First-principles data

Q: What does LC-ωPBE-D3(BJ)/SMD//B3LYP-D4 give for the cleavage of the Si–N bond of the silicon nitride cluster model Si(OH)3-NHSi(OH)3 by H3PO4 in aqueous solution (explicit solvation by 3 further H2O, 1 mol dm⁻³ etchant, associative mechanism as an alternative to the lowest route found) (remark: this method missed its lab check; ωB97M-V's Si-N barriers are far below those from measured etch rates)?
A: The largest free energy barrier at 25 °C measured from the reactants or any preceding minimum is 37.1 kJ/mol.

Task: estimate the optB88-vdW//rev-vdW-DF2 result for the reaction Ru(hfac)2(CO)2* → Ru(hfac)(CO)2* + hfac* on Ru(0001) precovered with 5.0 H per nm² (1.59 nm² cell, hfac: hexafluoroacetylacetonate) (remark: the same calculation in rev-vdW-DF2 missed its lab check on clean surfaces' barriers; the search may have missed a lower arrangement of the layer; any barrier to entering the layer is left out; DFT didn't follow the whole path).
Answer: transition-state energy referenced to the vapour-phase reactant -2.51 eV

Task: estimate the RPBE on rescaled rev-vdW-DF2 geometries result for niobium incorporated substitutionally at one site in the highest atomic plane of the stepped iridium (211) surface (remark: the same calculation in rev-vdW-DF2 missed its lab check on pure metals).
Answer: E_f(Nb_Ir) with respect to solid Nb and Ir -1.61 eV and solute segregation energy (zero at the corresponding site 4.6 Å deep, negative where this site is more stable) 0.19 eV

Task: estimate the B3LYP-D4/C-PCM with no outer waters result for the [InBr2(H2O)4]⁺ cation in water (S = 0 state in an octahedral environment).
Answer: bond distance d(O–H) for the H with the most positive atomic charge 0.974 angstrom, zero-point vibrational energy 261.7 kJ/mol and number of atoms directly bonded to the indium atom 6

Task: estimate the HSE06-D3//r2SCAN+rVV10 result for Sn(NMe2)4 adsorbed on aminated monoclinic HfO2(001), with 3.8 bridging NH2 and 3.8 bridging OH per nm² (coverage 0.95 per nm², reacted: SnC8H25N4 (with H from the surface, on Hf and N)) (remark: not checked against measurements; the surface is metastable, as it has a lower form; other products may be lower).
Answer: reaction energy for chemisorption from the gas, with reaction at the surface (negative = exothermic) -1.51 eV

Task: estimate the PBEsol on HSE06 geometries result for a pair made of substitutional vanadium on the Si site and C on the Si site in 4H-SiC (4H polytype, charge 0, spin 1/2, on the quasi-cubic site of Si and the quasi-cubic site of Si, about C1 symmetry, nucleus: Si with 4 C at 1.87 to 1.89 Å, 3.14 Å from the atom with the most spin) (remark: the isotropic part lacks core polarization).
Answer: isotropic hyperfine constant a(²⁹Si) -35.5 MHz and axial spin-dipolar term b of the ²⁹Si A-tensor (A∥ = a_iso + 2b) -2.27 MHz

Q: What does PBEsol + non-self-consistent spin-orbit coupling on rescaled r2SCAN geometries give for a free-standing 0.41 nm thick (100) film of Ta2Si in I4/mcm (4 atomic layers, both faces Si-terminated, 300 K, current along [001]) (remark: not checked against measurements)?
A: The ballistic conductance per unit width for a Fermi level shift of -0.2 eV is 4.63 G₀/nm, the ballistic conductance per unit width for a Fermi level shift of -0.1 eV is 3.44 G₀/nm, the ballistic conductance per unit width for a Fermi level shift of +0.1 eV is 3.84 G₀/nm and the ballistic conductance per unit width for a Fermi level shift of +0.2 eV is 4.03 G₀/nm.

Task: estimate the HSE06-D3(BJ)//r2SCAN+rVV10 result for the etch step (*GeH)(*Si)2Si(OH) + HF(g) + H2O(g) → (*GeH)(*Si)SiF(OH) + *SiH + H2O(g) (HF breaking the Si-Si back bond, with H2O as the proton's relay) on Si0.5Ge0.5(100) with coadsorbed OH (on every dimer Si) and H (on every dimer Ge) in an alternating-side pattern along the row (scission of the 2.35 Å bond at the Si center initially coordinated by one O (1.66 Å), two Si (2.35, 2.36 Å) and one Ge (2.47 Å), 1.22 nm² cell) (remark: r2SCAN+rVV10 missed its lab check on barriers; one random arrangement of the alloy; other bonds change too).
Answer: energy barrier from the adsorbed reactants to the transition state 1.71 eV, transition-state energy minus the sum of the isolated reactant energies 0.49 eV, Ea,rev (from adsorbed products) 1.52 eV and overall activation energy (maximum energy rise from any state to any later state, desorption included) 1.71 eV

Q: What does r2SCAN ΔSCF on r2SCAN+rVV10 geometries give for a surface F atom (bonded to Al; accepting an H bond from S; level with the adsorbate-free surface's top heavy atom; one of 5 alike) beside intact adsorbed EtSH on AlN(0001) slab with three F adatoms per four first-layer Al atoms (surface concentration Γ = 1.00 nm⁻²) (remark: its lab check passed, but had no case like this; the slab has an unscreened polarization field; the slab's own field lowers the top's lines by roughly 0.55 eV against the substrate's; a bond of the surface opens)?
A: The F 1s core-level binding energy (CLBE, from the surface's pre-adsorption vacuum level, aligned to one measured peak) is 690.49 eV.

Task: estimate the B3LYP-D4/C-PCM result for TS2 of Si–Ge bond oxidation by HO2⁻(aq), Si(GeH3)(OH)2–GeH3 model cluster of SiGe (4 further explicit waters, etchant at 1 mol/L, multistep oxidation; at this point: Ge-O forms, Si-Ge breaks, O-O breaks and H transfer).
Answer: Si–Ge(leaving group) distance 2.550 angstrom and magnitude of the imaginary vibrational frequency 462 cm-1

Q: What does r2SCAN + Landauer transport give for Ti_Si at the Σ5 (310)[001] STGB in fluorite-type CoSi2 (GB solute coverage = 1.12 atoms nm⁻²) (remark: this method missed its lab check on pure metals' clean boundaries; a lower structure may exist; may not be converged)?
A: The solute contribution to the specific grain boundary resistance is 0.23 fΩ m², the specific resistance is 2.58 fΩ m², the average probability of electron reflection is 67.2 % and the specific Landauer conductance (per unit area) is 0.2607 ×10¹⁵ S/m².

Q: What does LDA on r2SCAN+rVV10 geometries give for a shorted MIM capacitor with a wurtzite ZnO(0001) dielectric and W(110) electrodes (8-cation-layer film, bcc W coherently strained to the film, monodomain) (remark: the same calculation in r2SCAN+rVV10 missed its lab check; an interface reacted; sensitive to the k-mesh; a band edge is near the Fermi level in r2SCAN+rVV10, so carriers may spill into the film; includes any change in the interface's bonding)?
A: The electron barrier change ΔΦn upon polarization switching (away from the electrode minus toward it) is -0.15 eV.

Task: estimate the r2SCAN meta-GGA result for an O atom (bonded to 2 In and 2 Zn; to 1 In and 3 Zn without the defect; 2.56 Å from the defect) at interstitial H (charge +1; as a hydroxyl; nearest metals Zn at 2.3 Å, Zn at 2.4 Å, Zn at 2.5 Å, In at 2.6 Å and Zn at 2.7 Å) in In-Zn-O in the amorphous phase (In:Zn at. ratio 1:2) (remark: such values missed their lab check; a learned potential made the glass; includes a lasting rearrangement of the glass; the sign means little, as η is near 1).
Answer: C_Q (e²qQ/h) of ¹⁷O 0.97 MHz and electric-field-gradient (EFG) asymmetry η 0.96

Task: estimate the HSE06 hybrid DFT result for substitutional Y on the Zr site (YZr) in m-ZrO2 (charge 0, spin 1/2, about C1 symmetry, nucleus: O with 3 Zr at 2.05 to 2.17 Å, 2.77 Å from the atom with the most spin) (remark: a lower, rearranged state exists).
Answer: p contribution to the site's PAW-sphere spin magnetisation 0.051 electrons

Q: What does r2SCAN+rVV10 give for the band of the Si-O stretch of OH bonded to Si (the lower in wavenumber of 2 such; one mode per cell) at the reacting site before the step O-Mo(NMe2)3* → O-MoH(NMe2)2* + MeN=CH2 (earlier: Mo(NMe2)4 binds at O-H and loses NMe2 as HNMe2) on OH-terminated α-cristobalite SiO2(101) with 4.9 single Si-OH groups per nm² (1.6 nm² per periodic cell) (remark: not checked against measurements)?
A: The absolute IR intensity A per cell (E-field perpendicular to the surface) is 21 km/mol.

Q: What does HSE06 on r2SCAN geometries give for an In atom (bonded to 5 O at 2.07 to 2.33 Å) in amorphous phase of In-Ga-Zn-O with 4:1:1 cation stoichiometry (pristine, quenched model 7) (remark: such values missed their lab check, which had only other elements; a learned potential made the glass)?
A: The C_Q(¹¹⁵In) is 84 MHz.